First-principles data

Compound & Space group & Case & Functional & Remark & Result \\
\hline
La₈GeSe₄S₃ & R3̄m & - & PET-OMat-S (machine-learned potential) & - & polycrystalline shear modulus in the Voigt-Reuss-Hill approximation 32.63 GPa; modulus of elasticity (Hill average) 84.31 GPa; elastic modulus C11 109.3 GPa; elastic modulus C12 38.14 GPa; elastic modulus C13 55.37 GPa; elastic modulus C33 91.74 GPa \\
SiS2 & - & (010) film, about 12 Å thick, with O for the outermost S & PBEsol & - & average nearest-neighbor distance 1.994 angstrom; thickness excluding van der Waals radii 9.301 angstrom; dNN between a substituted site and the rest of the film 1.530 angstrom \\
Ti₃CN₂ & Cmcm & (0 1 0) facet, 12.7 Å thick layer & HSE06 & doubtful: it includes the strain energy of another functional's geometry & surface energy σ 1.64 J m⁻² \\
Ca₂IrPd₃Ga₄ & P4̄m2 & neutral iridium-on-palladium antisite (4-fold site), 30 atoms/cell & HSE06 & - & electronic density of states near the Fermi level (within about 0.4 eV) 0.319 states/eV per atom \\
ScPdAg & Cmcm & - & HSE06 & - & calculated band-gap energy 0.00 eV \\
ErSnGe & Cmcm & (0 0 1) facet, 4.0 Å thick layer & r²SCAN & doubtful: it includes the strain energy of another functional's geometry & surface energy σ 0.78 J m⁻² \\
BaCaMn₄Bi₄ & Pm & - & HSE06 & not the ground state; doubtful: it relaxed to a cell whose proportions differ from the given one's by over 8% & E_f -0.42 eV atom⁻¹ \\
BaCaZnTe₃ & Cmcm & neutral tellurium vacancy (6-fold site), 36 atoms/cell & HSE06 & - & calculated max. energy gap near EF 1.959 eV; calculated occupied-unoccupied gap 1.959 eV \\
3R-TaS₂ & - & - & HSE06+D3(BJ) & - & electronic density of states near the Fermi level (within about 0.4 eV) 0.511 states/eV per atom \\
Hf₄Co₇Ge₆ & Im3̄m & substitutional antimony impurity at the cobalt site (6-fold site), substitution level 1/14 & PBEsol & - & substitution energy E_sub 4.90 eV \\
TiSiO₄ & P4̄2₁m & neutral titanium-on-silicon antisite, vs. pure elements, 48 atoms/cell & PBEsol & - & formation enthalpy -1.16 eV \\
NiIn₆Bi₂ & P6̄2m & (101̄0) facet, 20.6 Å thick layer & r2SCAN+rVV10 & doubtful: the cells may differ in a second way, such as a distortion that only some of them made, so their differences needn't come from the stated change & surface energy σ 0.48 J m⁻² \\